Calculated properties

- trigonal Al2 In1 P3 (P3m1, #156), at a pressure of 2 GPa: r²SCAN change in volume -2.285 %
- trigonal Pt3 Se10 Sn1 Zr1 (P3m1, #156), at a pressure of 6 GPa: r2SCAN+D3(BJ) change in volume -10.57 %
- trigonal Cd2 Mg1 S2 Te1 (P3m1, #156), at a pressure of 3 GPa: HSE06 change in volume -5.270 %
- tetragonal Ca1 Cl2 I2 Rb2 (I4/mmm, #139), at a pressure of 3 GPa: r²SCAN change in volume -12.07 %
- rhombohedral Ga1 In1 N2 (R3m, #160), at a pressure of 4 GPa: r²SCAN change in volume -2.356 %
- As2Se3 (P-3m1), at 2 GPa: HSE06+D3 change in volume -5.207 %
- B2PAs (P-4m2), at 12 GPa: r²SCAN change in volume -6.520 %
- trigonal Al1 B1 N2 (P3m1, #156), at a pressure of 2 GPa: r²SCAN change in volume -0.759 %
- rhombohedral Mn (R3̄m, #166), at a pressure of 10 GPa: r²SCAN change in volume -2.982 %
- tetragonal Al2 N3 Sc1 (I4̄m2, #119), at a pressure of 5 GPa: r²SCAN change in volume -2.531 %
- 10H-SiC (P3m1, #156), at a pressure of 16 GPa: r²SCAN change in volume -6.043 %
- hexagonal Hf2 N1 Zn1 (P6₃/mmc, #194), at a pressure of 4.5 GPa: r²SCAN change in volume -2.733 %
- tetragonal In1 Ru1 Sc2 (P4/mmm, #123), at a pressure of 6 GPa: r²SCAN change in volume -5.244 %
- rhombohedral BaTiO₃, at a pressure of 8 GPa: PBEsol change in volume -5.117 %
- tetragonal Al2 In1 N4 Sc1 (P4̄m2, #115), at a pressure of 7.5 GPa: r²SCAN change in volume -3.907 %
- orthorhombic C1 Se1 (Pnma, #62), at a pressure of 1.5 GPa: r2SCAN+D3(BJ) change in volume -16.64 %